Calculated properties

When rutile-type PdF2 [P42/mnm] (transition: Néel) is calculated with r2SCAN fit to orders, the Curie-Weiss temperature from energy mapping is -589 K, the spin-wave bandwidth (total-energy mapping method) is 125 meV and the spin-wave velocity (total-energy mapping) is 45.6 km s⁻¹.
We ran r2SCAN+rVV10 fit to orders on CrVF6 [R-3] (transition: Curie) and found that its Curie-Weiss temperature from energy mapping is 56 K, its spin-wave bandwidth (total-energy mapping method) is 27 meV and its spin-wave stiffness D from energy mapping is 32 meV Å².
We ran r2SCAN+U fit to orders on MnPdF4 [I-4m2] and found that its Curie-Weiss temperature from energy mapping is -113 K and its mean-field T_N from exchange constants fitted to magnetic orderings is 554 K.
We ran r2SCAN+U fit to orders on MnF3 [C2/c] (transition: Curie) and found that its Curie-Weiss temperature from energy mapping is 216 K, its spin-wave bandwidth (total-energy mapping method) is 58 meV and its spin-wave stiffness D from energy mapping is 52 meV Å². Measurements on MnF3 (C2/c) find a Curie-Weiss temperature of 8 K (Curie-Weiss fit above about 50 K, magnetic susceptibility).
When KPbFe2O3F3 [Pc] (transition: Néel) is calculated with r2SCAN+U fit to orders, the Curie-Weiss temperature from energy mapping is -1159 K, the spin-wave bandwidth (total-energy mapping method) is 113 meV and the spin-wave velocity (total-energy mapping) is 40.3 km s⁻¹.
When MoF3 [Pm-3m] (transition: Néel) is calculated with r2SCAN+U fit to orders, the Curie-Weiss temperature from energy mapping is -362 K, the spin-wave bandwidth (total-energy mapping method) is 61 meV and the spin-wave velocity (total-energy mapping) is 21.8 km s⁻¹.
When Li₂FeO₃ [C2] (transition: Néel) is calculated with r2SCAN+U fit to orders, the Curie-Weiss temperature from energy mapping is -21 K and the spin-wave velocity (total-energy mapping) is 2.5 km s⁻¹.
We ran r2SCAN+U+rVV10 fit to orders on VBr3 [P-1] and found that its Curie-Weiss temperature from energy mapping is 65 K. In the lab, VBr3 (R-3) shows a Curie-Weiss temperature of -20 K.
When RbCoO2 [I-42d] (transition: Néel) is calculated with r2SCAN+U+rVV10 fit to orders, the Curie-Weiss temperature from energy mapping is -1452 K, the spin-wave bandwidth (total-energy mapping method) is 147 meV and the spin-wave velocity (total-energy mapping) is 46.1 km s⁻¹.
When Ba2Mn2O5 [I4/mmm] (transition: Néel) is calculated with r2SCAN+U fit to orders, the Curie-Weiss temperature from energy mapping is 63 K, the spin-wave bandwidth (total-energy mapping method) is 77 meV and the spin-wave velocity (total-energy mapping) is 17.6 km s⁻¹.
We ran r2SCAN fit to orders on Mn3ScCr2O9 [P63cm] (transition: Curie) and found that its Curie-Weiss temperature from energy mapping is -585 K.
We ran r2SCAN+U fit to orders on KCo₂O₃ [Cc] (transition: Curie) and found that its Curie-Weiss temperature from energy mapping is -666 K.
When WBI₂Cl₄ [Pmma] (transition: Néel) is calculated with r2SCAN+U+rVV10 fit to orders, the Curie-Weiss temperature from energy mapping is -924 K, the spin-wave bandwidth (total-energy mapping method) is 135 meV and the spin-wave velocity (total-energy mapping) is 66.7 km s⁻¹.
We ran r2SCAN fit to orders on NiFeVO5 [C2/c] (transition: Néel) and found that its Curie-Weiss temperature from energy mapping is -584 K, its spin-wave bandwidth (total-energy mapping method) is 87 meV and its spin-wave velocity (total-energy mapping) is 35.3 km s⁻¹.
When rutile manganese(IV) oxide (transition: Néel) is calculated with r2SCAN+U fit to orders, the Curie-Weiss temperature from energy mapping is -178 K. In the lab, it shows a Curie-Weiss temperature of -783 K (β (rutile), single crystal, Curie-Weiss fit above the Néel temperature, magnetic susceptibility).
When LiPdF3 [R3c] (transition: Néel) is calculated with r2SCAN fit to orders, the Curie-Weiss temperature from energy mapping is -320 K, the spin-wave bandwidth (total-energy mapping method) is 80 meV and the spin-wave velocity (total-energy mapping) is 28.9 km s⁻¹.
When manganese(II) chromate [Cmmm] (transition: Curie) is calculated with r2SCAN+U fit to orders, the Curie-Weiss temperature from energy mapping is 148 K.
We ran r2SCAN+U fit to orders on TiVF₆ [R3̄] (transition: Curie) and found that its Curie-Weiss temperature from energy mapping is 89 K, its spin-wave bandwidth (total-energy mapping method) is 22 meV and its spin-wave stiffness D from energy mapping is 104 meV Å².
When spinel dicobalt silicate (transition: Curie) is calculated with r2SCAN+U fit to orders, the Curie-Weiss temperature from energy mapping is 68 K. In experiments on Co2SiO4 (orthorhombic, Pnma), the Curie-Weiss temperature is -65 K.
When Cr4Sb3AsO16 [Fmmm] (transition: Néel) is calculated with r2SCAN+U fit to orders, the Curie-Weiss temperature from energy mapping is -35 K.
We ran r2SCAN+rVV10 fit to orders on CrVF4 [C2/m] (transition: Néel) and found that its Curie-Weiss temperature from energy mapping is 12 K, its spin-wave bandwidth (total-energy mapping method) is 9 meV and its spin-wave velocity (total-energy mapping) is 1.2 km s⁻¹.